First-principles data

Formula; Symmetry; expt.; Functional; Result
rhombohedral bismuth selenide; R3̄m; density 7.66 g/cm³ (rhombohedral, 293 K), cohesive energy 2.62 eV per atom (heats of formation); r²SCAN+rVV10; "crystal density 7.48 g cm⁻³; signed distance to the hull of all other phases (positive above) -72 meV/atom; E_coh per atom 3.08 eV atom⁻¹"
Ir₂ReMo; Pmm2; -; DFT (r2SCAN); "crystal density 19.10 g cm⁻³; signed distance to the hull of all other phases (positive above) -27 meV/atom; E_coh per atom 7.21 eV atom⁻¹; total DOS at the Fermi energy 0.45 per eV per atom"
AgCrSe2; R3m; -; r²SCAN+rVV10; "crystal density 6.33 g cm⁻³; signed distance to the hull of all other phases (positive above) 1 meV/atom; E_coh per atom 3.65 eV atom⁻¹"
IrSiS; P21/c; -; r²SCAN+rVV10; "crystal density 8.95 g cm⁻³; signed distance to the hull of all other phases (positive above) 73 meV/atom; E_coh per atom 5.81 eV atom⁻¹"
AlAgGe₂Se₄; P2₁/c; -; r²SCAN+rVV10; "crystal density 5.10 g cm⁻³; signed distance to the hull of all other phases (positive above) 71 meV/atom; E_coh per atom 3.64 eV atom⁻¹"
PtPdOs₃Ru₅; R3m; -; HSE06+D3; "crystal density 17.17 g cm⁻³; signed distance to the hull of all other phases (positive above) 29 meV/atom"
GaSi₂P₃; P4/m; -; DFT (r2SCAN); "crystal density 2.89 g cm⁻³; signed distance to the hull of all other phases (positive above) 119 meV/atom; E_coh per atom 3.90 eV atom⁻¹"
Ti₃Sc₂Ca₃O₁₂; Ia3̄d; -; DFT (r2SCAN); "crystal density 3.56 g cm⁻³; signed distance to the hull of all other phases (positive above) 2 meV/atom; E_coh per atom 6.67 eV atom⁻¹"
Au2AlO2; R-3m; -; DFT (r2SCAN); "crystal density 12.00 g cm⁻³; signed distance to the hull of all other phases (positive above) 25 meV/atom; E_coh per atom 4.88 eV atom⁻¹; total DOS at the Fermi energy 0.40 per eV per atom"
λ-samarium borate; -; -; DFT (r2SCAN); "crystal density 6.16 g cm⁻³; signed distance to the hull of all other phases (positive above) 19 meV/atom"
Ni13Pt8Si2B6; Fm-3m; -; DFT (r2SCAN); "crystal density 12.60 g cm⁻³; signed distance to the hull of all other phases (positive above) 64 meV/atom; E_coh per atom 5.56 eV atom⁻¹; total DOS at the Fermi energy 0.58 per eV per atom"
U3Ni3As4; I-43d; -; DFT (r2SCAN); "crystal density 10.91 g cm⁻³; signed distance to the hull of all other phases (positive above) -1 meV/atom; E_coh per atom 5.02 eV atom⁻¹"
zirconium(IV) nitride (Zr₃N₄); Cmcm; Zr3N4 (phase not stated): density 5.9 g/cm³; DFT (r2SCAN); "crystal density 6.38 g cm⁻³; signed distance to the hull of all other phases (positive above) 31 meV/atom; E_coh per atom 6.95 eV atom⁻¹"
Sr2Nd2O5; Cmcm; -; DFT (r2SCAN); crystal density 5.95 g cm⁻³
Zr2Ti2C3; C2/m; -; DFT (r2SCAN); "crystal density 5.56 g cm⁻³; signed distance to the hull of all other phases (positive above) 15 meV/atom; E_coh per atom 7.15 eV atom⁻¹; total DOS at the Fermi energy 0.38 per eV per atom"
ScMnN₂; C2/m; -; DFT (r2SCAN); "crystal density 5.03 g cm⁻³; E_coh per atom 5.55 eV atom⁻¹"
Zn₄PS₂Cl; I4̄2m; -; DFT (r2SCAN); "crystal density 3.95 g cm⁻³; E_coh per atom 2.87 eV atom⁻¹"
Ca₃TeSe₂; Immm; -; r²SCAN+rVV10; "crystal density 4.03 g cm⁻³; signed distance to the hull of all other phases (positive above) 25 meV/atom; E_coh per atom 4.60 eV atom⁻¹"
Bi₄Sn₂Ti₁₂KSb₈; P6/mmm; -; DFT (r2SCAN); "crystal density 6.66 g cm⁻³; signed distance to the hull of all other phases (positive above) 41 meV/atom; E_coh per atom 3.89 eV atom⁻¹; total DOS at the Fermi energy 0.55 per eV per atom"
Ta₇IrLaK₇O₂₄; F222; -; DFT (r2SCAN); "crystal density 7.36 g cm⁻³; signed distance to the hull of all other phases (positive above) 3 meV/atom; E_coh per atom 6.37 eV atom⁻¹"
ZnNdPO; P4/nmm; -; DFT (r2SCAN); "crystal density 6.07 g cm⁻³; signed distance to the hull of all other phases (positive above) 24 meV/atom"
Cr₂AgO₄; Fd3̄m; -; DFT (r2SCAN); "crystal density 5.82 g cm⁻³; signed distance to the hull of all other phases (positive above) 109 meV/atom; E_coh per atom 4.81 eV atom⁻¹; total DOS at the Fermi energy 0.50 per eV per atom"
MoW₃Sn₄Ti₆O₃₂; P1; -; r²SCAN+rVV10; "crystal density 6.17 g cm⁻³; signed distance to the hull of all other phases (positive above) 40 meV/atom; E_coh per atom 6.18 eV atom⁻¹"
ilmenite sodium niobate; -; NaNbO3 (orthorhombic, Pbcm): density 4.55 g/cm³; DFT (r2SCAN); "crystal density 4.25 g cm⁻³; signed distance to the hull of all other phases (positive above) -49 meV/atom; E_coh per atom 5.95 eV atom⁻¹"
Ba16Hf8S35; C2; -; r²SCAN+rVV10; "crystal density 4.93 g cm⁻³; signed distance to the hull of all other phases (positive above) 27 meV/atom; E_coh per atom 5.46 eV atom⁻¹"
ZrNiTe; P4/nmm; -; DFT (r2SCAN); "crystal density 7.01 g cm⁻³; E_coh per atom 4.72 eV atom⁻¹; total DOS at the Fermi energy 0.591 per eV per atom"
CuLiNa₁₄Si₁₆O₁₆N₁₆; P1; -; DFT (r2SCAN); "crystal density 3.00 g cm⁻³; signed distance to the hull of all other phases (positive above) 30 meV/atom; E_coh per atom 5.27 eV atom⁻¹"
CuZr₅Ge₃; P6₃/mcm; -; DFT (r2SCAN); "crystal density 7.29 g cm⁻³; E_coh per atom 5.62 eV atom⁻¹; total DOS at the Fermi energy 0.666 per eV per atom"
InBiO₄; P2/c; -; r²SCAN+rVV10; "crystal density 8.30 g cm⁻³; signed distance to the hull of all other phases (positive above) 20 meV/atom; E_coh per atom 4.13 eV atom⁻¹"
Al₄IrRa; Pmma; -; DFT (r2SCAN); "crystal density 6.43 g cm⁻³; signed distance to the hull of all other phases (positive above) 37 meV/atom; E_coh per atom 4.36 eV atom⁻¹; total DOS at the Fermi energy 0.36 per eV per atom"
Pb7GdTh7CmCl48; P3; -; r²SCAN+rVV10; "crystal density 4.36 g cm⁻³; signed distance to the hull of all other phases (positive above) 84 meV/atom; E_coh per atom 4.29 eV atom⁻¹"
In₅Th₂Te₂; I4/mmm; -; r²SCAN+rVV10; "crystal density 8.35 g cm⁻³; signed distance to the hull of all other phases (positive above) 6 meV/atom; E_coh per atom 4.09 eV atom⁻¹; total DOS at the Fermi energy 0.23 per eV per atom"